{"formula": "Y6Ga3O2", "sg": "I4/mmm", "case": "(101) surface", "xc": "r2SCAN+rVV10", "work function Φ [eV]": 2.60}
{"formula": "monoclinic PdGeTe₄(111) surface", "sg": "P2/m, #10", "xc": "r2SCAN+rVV10", "work function Φ [eV]": 4.96}
{"formula": "tetragonal Al₅Ni₂Nb", "sg": "I4/mmm, #139", "xc": "DFT-r2SCAN", "formation energy per atom [eV atom⁻¹]": -0.56}
{"formula": "MgHf2Al5", "sg": "Pbam", "xc": "DFT-r2SCAN", "average vacancy-set energy [eV]": 0.96}
{"formula": "antiperovskite AlLa₃N(211) surface", "xc": "DFT-PBEsol", "work function Φ [eV]": 2.56}
{"formula": "ErFe8Al4", "sg": "I4/mmm", "xc": "DFT-r2SCAN", "formation energy per atom [eV atom⁻¹]": -0.18}
{"formula": "orthorhombic WNbTa", "sg": "Fmm2, #42", "xc": "DFT-r2SCAN", "calculated energy gap [eV]": 0.00}
{"formula": "monoclinic ZrTl₂S₃", "sg": "P2₁/m, #11", "xc": "r2SCAN+rVV10", "magnetization M [μB per atom]": 0.00}
{"formula": "cubic Pd₃LaSe₄(210) surface", "sg": "Pm3̄n, #223", "xc": "DFT-r2SCAN", "surface energy [J/m^2]": 0.77}
{"formula": "weberite-type U₂Ba₂O₇", "xc": "DFT-HSE06", "average volume per atom [Å³/atom]": 17.2}
{"formula": "hexagonal Y₃GeN₂(101̄0) surface", "sg": "P6₃/mmc, #194", "xc": "DFT-r2SCAN", "remark": "on (10−10), next to Ge and Y", "r²SCAN barrier height ΔE‡ for dissociating adsorbed H₂ [eV]": 0.00, "energy of dissociatively adsorbed H₂ with adjacent fragments, using the r²SCAN functional [eV]": -0.51, "E_TS(H₂ dissociation, r²SCAN) [eV]": -0.14}
{"formula": "cubic Ti₇AlN₈", "sg": "Fm3̄m, #225", "xc": "DFT-r2SCAN", "average volume per atom [Å³/atom]": 9.3}
{"formula": "orthorhombic Sn₂Ga₁₀O₁₉", "sg": "Cmc2₁, #36", "xc": "DFT-HSE06", "formation energy per atom [eV atom⁻¹]": -1.82}
{"formula": "monoclinic Zn₂MgTe₃", "sg": "Cc, #9", "xc": "r2SCAN with spin-orbit coupling", "VBM spin splitting (r2SCAN) [meV]": 0.000, "VBM k-linear spin-splitting strength (r2SCAN+SOC) [eV Å]": 0.01, "Rashba contribution to the spin texture at the valence band edge (r2SCAN) [%]": 0.00, "CB-edge spin splitting Δ_c from r2SCAN [meV]": 0.000, "r²SCAN linear spin-splitting constant α_CBM [eV Å]": 0.02}
{"formula": "orthorhombic IrLaCa₂", "sg": "Pnma, #62", "xc": "DFT-r2SCAN", "magnetization M [μB per atom]": 0.00}
{"formula": "orthorhombic NiTaP₂(001) surface", "sg": "Pnma, #62", "case": "no spin", "xc": "DFT-r2SCAN", "work function Φ [eV]": 5.26}